{"formula": "TaN", "sg": "Fm-3m", "case": "free-standing 0.78 nm diameter [110] nanowire, 14 atoms per repeat, as Ta7N7, 300 K, current along the wire", "xc": "DFT-r2SCAN", "remark": "not checked against measurements; magnetic here, unlike the bulk, perhaps spuriously", "ballistic conductance (Fermi level shifted by -0.2 eV) [G₀]": 2.48, "ballistic conductance (Fermi level shifted by -0.1 eV) [G₀]": 2.48, "ballistic conductance (Fermi level shifted by +0.1 eV) [G₀]": 2.17, "ballistic conductance (Fermi level shifted by +0.2 eV) [G₀]": 2.45}
{"formula": "Ta2N", "sg": "No. 164", "case": "unsupported Ø 0.47 nm nanowire with [2-1-10] axial orientation, made, wire stoichiometry Ta2N2, 4 atoms in the 1D unit cell, temperature 300 K, axial current flow", "xc": "DFT-r2SCAN", "remark": "not checked against measurements; magnetic here, unlike the bulk, perhaps spuriously; gapped, so only thermal carriers conduct and the value is very unsure", "ballistic conductance [G₀]": 0.0465, "ballistic conductance per cross-sectional area [×10¹⁵ S/m²]": 0.0207, "ratio to the bulk's ballistic conductance per area": 0.0295, "ratio to the bulk's conductivity (at the same constant relaxation time)": 0.0091}
{"formula": "PdSi", "sg": "Pnma", "case": "free-standing 0.73 nm diameter [100] nanowire, 16 atoms per repeat, as Pd8Si8, 300 K, current along the wire", "xc": "PBEsol on rescaled r²SCAN geometries", "remark": "not checked against measurements; partly reconstructed from the ideal cut", "ballistic conductance (Fermi level shifted by -0.2 eV) [G₀]": 3.18, "ballistic conductance (Fermi level shifted by -0.1 eV) [G₀]": 3.10, "ballistic conductance (Fermi level shifted by +0.1 eV) [G₀]": 3.47, "ballistic conductance (Fermi level shifted by +0.2 eV) [G₀]": 2.11}
{"formula": "NbSi2", "sg": "No. 180", "case": "unsupported Ø 1.01 nm nanowire with [0001] axial orientation, made, wire stoichiometry Nb12Si24, 36 atoms in the 1D unit cell, temperature 300 K, axial current flow", "xc": "RPBE on rescaled r²SCAN geometries", "remark": "not checked against measurements; partly reconstructed from the ideal cut; functionals differ widely on its moments; its moments gain little, and may vanish with more k-points", "ballistic conductance [G₀]": 3.41, "ballistic conductance per cross-sectional area [×10¹⁵ S/m²]": 0.325, "ratio to the bulk's ballistic conductance per area": 0.956, "ratio to the bulk's conductivity (at the same constant relaxation time)": 0.310}
{"formula": "ScAl", "sg": "No. 221", "case": "unsupported Ø 1.26 nm nanowire with [111] axial orientation, made, wire stoichiometry Al19Sc19, 38 atoms in the 1D unit cell, temperature 300 K, axial current flow", "xc": "RPBE on rescaled r²SCAN geometries", "remark": "not checked against measurements; partly reconstructed from the ideal cut; functionals differ widely on its moments", "ballistic conductance (Fermi level shifted by -0.2 eV) [G₀]": 3.54, "ballistic conductance (Fermi level shifted by -0.1 eV) [G₀]": 4.42, "ballistic conductance (Fermi level shifted by +0.1 eV) [G₀]": 3.50, "ballistic conductance (Fermi level shifted by +0.2 eV) [G₀]": 3.00}
{"formula": "Re", "sg": "P63/mmc", "case": "free-standing 1.25 nm diameter [2-1-10] nanowire, 23 atoms per repeat, 300 K, current along the wire", "xc": "PBEsol + non-self-consistent spin-orbit coupling on rescaled r²SCAN geometries", "remark": "not checked against measurements", "ballistic conductance [G₀]": 16.7, "ballistic conductance per cross-sectional area [×10¹⁵ S/m²]": 1.07, "ratio to the bulk's ballistic conductance per area": 1.10, "ratio to the bulk's conductivity (at the same constant relaxation time)": 0.855}
{"formula": "Pt2Si", "sg": "I4/mmm", "case": "free-standing 0.92 nm diameter [110] nanowire, 24 atoms per repeat, as Pt16Si8, 300 K, current along the wire", "xc": "RPBE on rescaled r²SCAN geometries", "remark": "not checked against measurements", "ballistic conductance (Fermi level shifted by -0.2 eV) [G₀]": 3.67, "ballistic conductance (Fermi level shifted by -0.1 eV) [G₀]": 2.55, "ballistic conductance (Fermi level shifted by +0.1 eV) [G₀]": 3.09, "ballistic conductance (Fermi level shifted by +0.2 eV) [G₀]": 3.99}
{"formula": "Al3Hf", "sg": "I4/mmm", "case": "free-standing 0.56 nm diameter [110] nanowire, D022 structure, 8 atoms per repeat, as Al6Hf2, 300 K, current along the wire", "xc": "RPBE on rescaled r²SCAN geometries", "remark": "not checked against measurements; partly reconstructed from the ideal cut; functionals differ widely on its moments", "ballistic conductance [G₀]": 2.62, "ballistic conductance per cross-sectional area [×10¹⁵ S/m²]": 0.807, "ratio to the bulk's ballistic conductance per area": 1.78, "ratio to the bulk's conductivity (at the same constant relaxation time)": 1.90, "share of the ballistic conductance in the majority spin channel [%]": 75}
{"formula": "AuAl2", "sg": "No. 225", "case": "unsupported Ø 0.57 nm nanowire with [110] axial orientation, made, wire stoichiometry Al4Au2, 6 atoms in the 1D unit cell, temperature 300 K, axial current flow", "xc": "PBEsol + non-self-consistent spin-orbit coupling on rescaled r²SCAN geometries", "remark": "not checked against measurements; partly reconstructed from the ideal cut; run without spin, though it may be magnetic", "ballistic conductance (Fermi level shifted by -0.2 eV) [G₀]": 2.76, "ballistic conductance (Fermi level shifted by -0.1 eV) [G₀]": 1.93, "ballistic conductance (Fermi level shifted by +0.1 eV) [G₀]": 1.98, "ballistic conductance (Fermi level shifted by +0.2 eV) [G₀]": 2.66}
{"formula": "Al2Sc", "sg": "No. 227", "case": "unsupported Ø 1.19 nm nanowire with [110] axial orientation, made, wire stoichiometry Al22Sc11, 33 atoms in the 1D unit cell, temperature 300 K, axial current flow", "xc": "DFT-r2SCAN", "remark": "not checked against measurements; magnetic here, unlike the bulk, perhaps spuriously", "ballistic conductance (Fermi level shifted by -0.2 eV) [G₀]": 5.76, "ballistic conductance (Fermi level shifted by -0.1 eV) [G₀]": 4.63, "ballistic conductance (Fermi level shifted by +0.1 eV) [G₀]": 2.39, "ballistic conductance (Fermi level shifted by +0.2 eV) [G₀]": 2.48}
{"formula": "Ni2Al3", "sg": "No. 164", "case": "unsupported Ø 0.46 nm nanowire with [2-1-10] axial orientation, made, wire stoichiometry Al3Ni2, 5 atoms in the 1D unit cell, temperature 300 K, axial current flow", "xc": "DFT-r2SCAN", "remark": "not checked against measurements", "ballistic conductance [G₀]": 3.00, "ballistic conductance per cross-sectional area [×10¹⁵ S/m²]": 1.38, "ratio to the bulk's ballistic conductance per area": 2.42, "ratio to the bulk's conductivity (at the same constant relaxation time)": 2.74}